- LiAuH₂S₂ (Pm, monoclinic): PBEsol m_e* 0.23 m₀
- La₂NiGaO₆ (C2/m, monoclinic), ferromagnetic order: HSE06 m_e* 1.63 m₀
- CsScS₂ (P6₃/mmc, hexagonal), under an applied pressure of 1 GPa: r²SCAN+SOC m_e* 0.56 m₀
- Ca₂AgBiTe₄ (P2/m, monoclinic): r²SCAN (remark: doubtful) m_e* 0.21 m₀
- SrClI (C2/m, monoclinic), same cell size and shape as CaClI: PBEsol+D3(BJ) m_e* 0.54 m₀
- PbCd₃S₂Se₂ (R3m, rhombohedral): PBEsol m_e* 0.21 m₀
- AgCuS (Pnma, orthorhombic): mBEEF (remark: doubtful) m_e* 0.96 m₀
- Ga3Se2S (P3m1), -1.5% biaxial strain in the (0001) plane: MS2 m_e* 0.57 m₀
- NaLiRaSnS₄ (I4̄, tetragonal): TASK m_e* 0.91 m₀
- C₆Br₃Cl₃ (C2/c, monoclinic): r²SCAN+D3(BJ) m_e* 0.65 m₀
- MgSbTe₂Cl (C2/m, monoclinic): PBEsol m_e* 0.22 m₀
- Cs₃RhF₆ (R3̄, rhombohedral): optB88-vdW (remark: doubtful) m_e* 2.34 m₀
- 36H-SiC, biaxially strained by -2.25% in the (0001) plane: GFN1-xTB (tight binding) m_e* 0.75 m₀ [experiment: unstrained SiC (α, P63mc): electron mass = 0.6 m_e (averaged effective mass)]
- Ga₂TeSe (P6₃mc, hexagonal): r²SCAN+D3(BJ) (remark: doubtful) m_e* 0.14 m₀
- Sr₂LiAuO₄ (P4/mmm, tetragonal): LDA m_e* 1.13 m₀
- β-GaS (P6₃/mmc, hexagonal), uniaxial [112̄0] strain of +1.5%, laterally clamped: r²SCAN+D4 m_e* 0.48 m₀